First-principles data

intermetallic ZrTi2W (P4/mmm) | LDA | density of states N(E) averaged over approximately EF ± 0.2 eV: 1.588 states/eV per atom | mean Fermi speed: 2.952 10⁵ m/s
Cd4STe3 (P-43m), on the lattice of Hg4STe3 | HSE06 | calculated Eg: 1.37 eV
alpha-lead dioxide (Pbcn), [001] axis strained uniaxially by -1.6% | HSE06 | calculated Eg: 0.29 eV [experiment: unstrained PbO2 (β, P42/mnm): optical gap 1.7 eV]
intermetallic Cr3Pt5 (P4/mmm) | r2SCAN | C13: 167.8 GPa | C33: 274.1 GPa | C44: 106.1 GPa | largest local magnetic moment (spin contribution): 3.212 μB | Hill-averaged Poisson ratio: 0.321 | longitudinal wave speed cL in a polycrystal: 4.453 km/s
SrLaRu2Ge2 (strontium lanthanum ruthenium germanide) (P4mm), +2.25% shear deformation between [100] and [001] | r2SCAN+SOC | density of states N(E) averaged over approximately EF ± 0.2 eV: 0.692 states/eV per atom
intermetallic IrRhNiAg (Cmm2) | PBEsol | V/N: 14.0 Å³/atom
C5H8F4N2O (C2/c), at 0.5 gigapascals | rVV10 | calculated Eg: 3.61 eV
Mn3Co3Pt2Ni2 (P4mm) | HSE06 (remark: doubtful: the cell isn't fully relaxed) | formation enthalpy: -0.44 eV atom⁻¹
MgPbSSe (R3m), R3m ordered phase, 25% dissimilar pairs | r2SCAN | hole eff. mass (directional harmonic avg.): 0.307 m₀ | E − E(R-3m ordering): 1.289 meV per atom
TaNb2SiC4 (P3m1), P3m1 order with 10% unlike pairs | HSE06 | calculated Eg: 0.00 eV
InGa6P7 (indium gallium phosphide) (I-4m2), biaxially strained by +2% in the (110) plane | r2SCAN | hole eff. mass (directional harmonic avg.): 0.225 m₀ | strain energy: 6.918 meV per atom | average in-plane stress (tensile positive): 2.693 GPa
C12H18Cd2Cl4N6S2 (P-1) | PET-OMat-S+D3(BJ) (machine-learned potential) | formation enthalpy: -0.30 eV atom⁻¹
intermetallic TiAu6Sn (C2/m), biaxially strained by +0.75% in the (001) plane | r2SCAN | density of states N(E) averaged over approximately EF ± 0.2 eV: 0.471 states/eV per atom | strain energy: 0.464 meV per atom | average in-plane stress (tensile positive): 0.642 GPa
Ga4Al4As6BiSb (Pm) | HSEsol | calculated direct band gap: 0.190 eV
Ga3AlTe3Se (Cm), biaxially strained by -1% in the (001) plane | r2SCAN+D3(BJ) | strain energy: 2.048 meV per atom | average in-plane stress (tensile positive): -1.082 GPa
Cs3SO4H (P-43m) | HSE06 | V/N: 24.1 Å³/atom